Calculated properties

Compound, Symmetry, System, Functional, Remark, Result
"indium zinc oxide (amorphous, 1 In per 1 Zn)", -, "In atom (bonded to 5 O at 2.02 to 2.29 Å), quenched sample no. 5, free of defects", HSE06 on r2SCAN geometries, "such values missed their lab check, which had only other elements; a learned potential made the glass", ¹¹⁵In NMR quadrupolar coupling parameter C_Q -320 MHz
SiO2 on (001) silicon (model 3), -, O atom (bonded to 2 Si at 1.62 to 1.63 Å with an angle of 143°; 4.3 Å from the defect's centre; 0.6 Å into the amorphous SiO2 from the interface) at a Si vacancy with added 2 H (charge 0; 3.4 Å into the Si from the interface) in a stack, PBEsol ΔSCF on HSE06 geometries, atoms' shifts narrowly missed their lab check; one small model of the interface, EB − ⟨EB⟩ for O 1s (average taken inside the amorphous SiO2 without the defect) -0.87 eV; O 1s initial-state shift with respect to the average binding energy in the interior of the amorphous SiO2 without the defect 0.06 eV; screening contribution to the O 1s binding-energy shift with respect to the average inside the a-SiO2 without the defect -0.93 eV
elementary step CCO* → C2* + O* on CHC-covered Rh(211) with 3.7 preadsorbed CHC per nm², -, periodic surface cell of 1.07 square nanometres, optB88-vdW//rev-vdW-DF2, not checked against measurements, "reaction energy E_rxn, non-interacting separate adsorbates 1.23 eV"
"gallium zinc oxide (amorphous, 1 Ga per 2 Zn)", -, "O atom (neighbours Zn at 1.91 Å (which has 4 O), Zn at 1.91 Å (4 O), Zn at 1.95 Å (4 O)), quenched sample no. 4, free of defects, convolved with a 1 eV broadening function, energies calibrated on the observed peak of ZnO", LAK with a full core hole on r2SCAN geometries, such values missed their lab check; a learned potential made the glass, X-ray absorption onset E_onset at the O K edge (0.25 Mb criterion) 531.62 eV; O K-edge XAS centroid (528–548 eV) 538.35 eV; location of the 1st of 4 maxima in the O K-edge absorption cross-section 533.8 eV; O K-edge absorption peak energy (2nd of 4 peaks) 536.3 eV; photon energy at the 3rd of 4 O K-edge absorption maxima 540.6 eV; O K-edge XANES peak energy (peak 4 of 4) 544.6 eV
HfC, "Fm-3m, no. 225", "dissolved Mo, chemical potentials bounded by the elemental phases or spontaneous vacancy formation, competing compounds not considered", RPBE on r2SCAN geometries, not checked against measurements, "activation energy for interstitial diffusion at equilibrium under Hf-rich conditions, referenced to the most stable site 8.92 eV; activation energy for interstitial diffusion at equilibrium under C-rich conditions, referenced to the most stable site 10.04 eV"
α-cristobalite SiO2(101) with 4.9 NH2 per 100 Å², -, "etch step (*O)3SiF + HF(g) + HF(g) → (*O)2SiF2 + *OH + HF(g) (HF breaking the Si-O back bond, with a second HF as the proton's relay), lateral cell size: 1.63 nm²", r2SCAN+rVV10, "not checked against measurements; a better way to the gas may need less; the surface is metastable, as it has a lower form", desorption energy of the gas-phase product 0.61 eV
bare GaN(10-10), -, "ordered monolayer of the carboxylic acid C12H24O3 (R-COOH → RCOO* + H*, R = 11-hydroxyundecyl, H* on a surface anion), 2.43 molecules per nm², 2 per cell", r2SCAN+rVV10 on rev-vdW-DF2 geometries, this kind of calculation missed its lab check; such changes were mostly too negative, "ΔΦ (vacuum level shift, no band bending) -1.38 eV"
carbon-for-tellurium substitution paired with a neighbouring tellurium vacancy within the same tellurium sublayer of free-standing 1L 2H-MoTe2, -, -, HSE, not checked against measurements, Eb (positive means attraction) for neutral pair from neutral constituents 0.03 eV
HfN, "Fm-3m, no. 225", -, r²SCAN, not checked against measurements, "area-normalised bulk conductance in the ballistic limit ([1-21] direction, 300 K) 1.16 ×10¹⁵ S/m²"
AlN (10-10) facet with one Al–OH bond per top Al and one N–H bond per top N, -, "reaction O-H* + AlMe3 → O-AlMe2* + CH4 (first ligand exchange), computational cell spanning 0.93 nm^2", HSE06-D3(BJ)//r2SCAN+rVV10, -, "theoretical E_gap (thin slab, incl. surface states, before reaction) 5.85 eV; position of the slab's highest filled level on the vacuum scale prior to the reaction step -7.55 eV; lowest unoccupied eigenvalue of the slab prior to the step (E_vac = 0) -1.69 eV; theoretical band gap of the thin slab at the transition state (surface states included) 4.22 eV; theoretical band gap of the thin slab after the reaction step (surface states included, any gas-phase product removed) 4.51 eV; ε_HOMO of the product slab relative to the vacuum level after removal of any volatile product -6.68 eV"
an SnS-type monolayer of PbSe, -, "in a form with no polar shift, on the polar form's lattice", DFT-LDA, not checked against measurements; it has no polar well, relative energy (polar phase set to zero) 0.00 meV per 4-atom cell
N_O defect in a-Ga-Zn-O (Ga/Zn = 1/1), -, "on a host O site, original nearest neighbours Ga (1.86 Å), Ga (1.87 Å) and Zn (1.93 Å)", HISS, "a learned potential made the glass; not checked against measurements, and a related check on crystals missed; a single hole may be bound too weakly; one site in one model", correlation energy U 1.19 eV
hydroxyl-covered monoclinic HfO2(-111) with OH densities of 2.3 nm⁻² (terminal) and 2.3 nm⁻² (bridging), -, "surface Hf atom (bonded to 6 O, and to N of the adsorbate; 1.5 Å below the adsorbate-free surface's top heavy atom; one of 2 alike) beside the adsorbed product of the step O-Hf(NEtMe)3* + O → O-Hf(NEtMe)2(NMeCHMe)* + OH (earlier: Hf(NEtMe)4 binds at O-H and loses NEtMe as HNEtMe), adsorbate coverage of 0.76 per nm²", r2SCAN ΔSCF on r2SCAN+rVV10 geometries, "its lab check passed, but had no case like this; its calibration, in a metal, may not carry over; the product may have lower forms; less sure, as electrons probably drifted into a level that the hole pulls down; less sure for a transition metal in a compound", binding energy Eb of the hafnium 4f7/2 level with respect to the vacuum level of the surface without adsorbates (calibrated to one measured line) 21.16 eV
reaction WO2Cl2* + Si* → WO2Cl* + SiCl* on Si-terminated tetragonal WSi2(112) precovered with 12.9 O per nm², -, periodic surface cell of 1.24 square nanometres, harmonic transition-state theory on rev-vdW-DF2, "this method missed its lab check on clean surfaces' barriers; the surface itself rearranges; the layer rearranges into a higher form than its reference, and a lower one may exist; an adsorbed state may be short-lived; the barrier may be far too high, as the path may not begin at the reactant's lowest pose; may include a further rebuilding of the surface; only an estimate, as no saddle converged", "log10 of the reverse rate constant in s⁻¹ at 300 °C, per site at unit coverages -25.0"
a-HfO2-coated a-SiO2, -, O atom (bonded to 1 Si at 1.67 Å and 2 Hf at 2.03 to 2.25 Å; 2.9 Å from the defect's centre; 0.2 Å into the amorphous SiO2 from the interface) at an O vacancy with added F (charge +1; 1.2 Å into the amorphous HfO2 from the interface) in a stack, PBEsol ΔSCF on HSE06 geometries, atoms' shifts narrowly missed their lab check; one small model of the interface; includes a wider rearrangement of the stack, "ΔEB(O 1s) relative to the same atom in the defect-free system 0.40 eV; O 1s core-level shift in the initial-state approximation, with respect to the same atom in the absence of the defect 0.37 eV; O 1s chemical shift due to final-state effects, relative to the same atom in the defect-free system 0.03 eV"
interstitial H in amorphous In-Sn-Zn-O with an In:Sn:Zn atomic ratio of 4:1:1, -, "q = +1, O–H group with O–Zn = 2.13 Å, O–In = 2.23, 2.27 Å, H···O = 1.96 Å to the next O", r²SCAN, a learned potential made the glass; this method's wavenumbers just missed their lab check, O-H stretching vibration wavenumber without anharmonic correction 3582 1/cm; O-H bond length 0.973 Å; QB(H) 0.58 e
MgO, "Fm-3m, no. 225", "Cr-for-Mg substitution, M_tot = 2 μ_B at q = +2, M_tot = 3 μ_B at q = +1", HSE, such values missed their lab check, "relaxation energy in charge state +2, from the equilibrium geometry of charge state +1 1.15 eV; S (q = +2, from the q = +1 geometry) 15; energy of the effective phonon mode at charge +2, 1D configuration coordinate for the +2/+1 transition 74 meV; relaxation energy in charge state +1, from the equilibrium geometry of charge state +2 1.23 eV; S (q = +1, from the q = +2 geometry) 16; energy of the effective phonon mode at charge +1, 1D configuration coordinate for the +2/+1 transition 72 meV"
"InMe3 adsorbed on 4H-SiC(000-1), with one H on each top C atom", -, "molecular adsorption, coverage 1.02 nm⁻²", HSE06-D3//r2SCAN+rVV10, not checked against measurements, adsorption energy E_ads (negative = exothermic) -0.68 eV
monoclinic (P21/c) ZrO2 with Ce on 6.25% of the cation sites, -, "clamped to the polar phase's (001) plane at +3% biaxial strain, in its own lowest orientation, one quasi-random Zr30Ce2O64 cell", GGA-PBEsol, not checked against measurements, energy relative to the polar orthorhombic Pca2_1 film -101.4 meV per formula unit
amorphous Ga2O3, -, "O atom (neighbours Ga at 1.83 Å (which has 4 O), Ga at 2.01 Å (5 O), Ga at 2.10 Å (5 O); 2.22 Å from the defect) at an O vacancy (charge +2; the missing O was bonded to 3 Ga; nearest metals Ga at 1.8 Å, Ga at 2.5 Å, Ga at 2.5 Å, Ga at 2.5 Å and Ga at 3.1 Å)", LAK on r2SCAN geometries, such values missed their lab check; a learned potential made the glass; includes a lasting rearrangement of the glass, nuclear quadrupole coupling constant C_Q of ¹⁷O 5.80 MHz; electric-field-gradient (EFG) asymmetry η 0.47
V_O defect in the interface region of a-HfO2 on a-Al2O3, -, "site with 1 Al and 2 Hf neighbors in amorphous Al2O3, 0.1 Å away from interface 1", r²SCAN, one site in one model; a nearby site is lower; a lower state of another sort isn't counted; the same calculation in HSE06 missed its lab check, U_eff = E(q+1) + E(q−1) − 2E(q) at q = 0 0.89 eV
a-In2O3, -, "In atom (bonded to 6 O; 3.18 Å from the defect) at interstitial H (charge -1; as a hydroxyl; nearest metals In at 2.7 Å, In at 2.8 Å, In at 2.9 Å, In at 3.2 Å and In at 3.7 Å)", r²SCAN, "not checked against measurements; a learned potential made the glass; metals trap two of the electrons, and in HSE06 such forms are almost never as stable as charge +1; without the cell's charged background, about 0.2 eV higher per unit of positive charge; with the core hole its sign may differ", "initial-state contribution to the In 1s binding energy shift from the average over In atoms in the defect-free film 0.23 eV; In 1s BE shift (initial state only, same atom, defective minus pristine) 0.26 eV"
reaction Ru(C6H6)(tmm)* → Ru(tmm)* + C6H6* on Ru(0001) precovered with 10.1 O per nm², -, "1.59 nm² cell, tmm: trimethylenemethane", harmonic transition-state theory on r2SCAN+rVV10//rev-vdW-DF2, "the same calculation in rev-vdW-DF2 missed its lab check on clean surfaces' barriers; the path may rise further; only an estimate, as no saddle converged; may be too fast, as any rise to the separated fragments isn't counted", "log10 k_fwd (s⁻¹) at 200 °C 4.8; log10 k_fwd (s⁻¹) at 300 °C 6.2; log10 k_fwd (s⁻¹) at 400 °C 7.2; log10 of the reactive sticking coefficient at 300 °C, neglecting site blocking by the layer -0.2"
the reaction SiI2OH* → SiIOH* + I* on Si-terminated Mo5Si3(110), -, -, r2SCAN+rVV10//rev-vdW-DF2, the same calculation in rev-vdW-DF2 missed its lab check, activation barrier relative to the adsorbed reactant 0.33 eV
WN, "Pm-3m, no. 221", "Pd-for-N substitution, chemical potentials bounded by the elemental phases or spontaneous vacancy formation, competing compounds not considered", PBEsol on r2SCAN geometries, not checked against measurements, dissolution energy of Pd from bulk Pd (W-rich) 2.98 eV; dissolution energy of Pd from bulk Pd (N-rich) 4.08 eV
"Ge(111), with one Br on each top Ge atom", -, "etch step (*Ge)3GeBr + H2O(g) → (*Ge)2GeBr(OH) + *GeH (H2O breaking the Ge-Ge back bond), 1.25 nm² cell", transition-state theory on HSE06-D3(BJ)//r2SCAN+rVV10 with a ωB97M-V cluster correction, r2SCAN+rVV10 missed its lab check on barriers, "common logarithm of the reaction frequency per free site in s⁻¹ at 25 °C, gas supplied at 1 Torr -42.9; common logarithm of the reaction frequency per free site in s⁻¹ at 250 °C, gas supplied at 1 Torr -23.6; common logarithm of the reaction frequency per free site in s⁻¹ at 600 °C, gas supplied at 1 Torr -13.2; log10 of the kinetic constant in s⁻¹ for the adsorbed molecule passing over the barrier at 25 °C -36.1"
SiH3(ads) → SiH2(ads) + H(ads) over Si-precovered (14.4 per nm²) Ru/Si-terminated RuSi(110) of the CsCl type, -, periodic surface cell of 0.97 square nanometres, r2SCAN+rVV10//rev-vdW-DF2, not checked against measurements; the surface itself rearranges, "reaction energy E_rxn, non-interacting separate adsorbates -0.16 eV"
bare Ir(111), -, "ordered monolayer of the alkyne C10H18 (R-C≡CH → RCC* + ½ H2, R = octyl), 5.24 molecules per nm², 1 per cell", BEEF-vdW on rev-vdW-DF2 geometries, not checked against measurements, work function of the bare surface 5.72 eV
ClO⁻-mediated Ge–Ge bond oxidation of the Ge model cluster GeH(OH)2–GeH3 in water, -, "3 more waters included explicitly, 1 mol dm⁻³ etchant, oxidation proceeds stepwise", LC-ωPBE-D3(BJ)/SMD//B3LYP-D4, "this method missed its lab check; the change with temperature is unreliable; only the oxidant's O transfer was searched, and its Cl transfer may be much faster; ωB97M-V's barriers for Ge and SiGe are far above those from measured etch rates", log10 of the Eyring rate constant per bond (s⁻¹) at 80 °C and 1 M etchant -6.2
HfZrO4, Pc, "La on Hf's site, net spin 1 μB at charge 0 and 0 μB at charge -1", HSE, the same atoms are lower as another defect, transition level ε(0/-) measured from the VBM 0.75 eV; transition level ε(0/-) measured down from the CBM 4.87 eV
amorphous InGaZnO4 with 6.9 OH per nm², -, "band of the skeletal bend at Si bonded to four O (mixed with the skeletal bend at O bonded to C and Si; rock of CH3 bonded to C; the higher in wavenumber of 2 such; one mode per cell) at the reacting site after the step O-H* + Si(OEt)4 → O-Si(OEt)3* + EtOH, 1.2 nm² cell", GGA-PBEsol, "not checked against measurements; one small patch, and a learned potential made the glass; the product may have lower forms", "infrared intensity I⊥ (per cell, field perpendicular to the surface plane) 0.2 km/mol"
a-In–Ga–Zn–O with cation ratio In:Ga:Zn = 3:2:1, -, "O atom (bonded to 1 In and 2 Ga; 2.15 Å from the defect) at interstitial H (charge +1; as a hydroxyl; nearest metals In at 2.5 Å, In at 2.5 Å, In at 2.6 Å, In at 3.1 Å and Ga at 3.3 Å)", LAK on r2SCAN geometries, "such values missed their lab check; a learned potential made the glass; the sign means little, as η is near 1", nuclear quadrupole coupling constant C_Q of ¹⁷O 4.33 MHz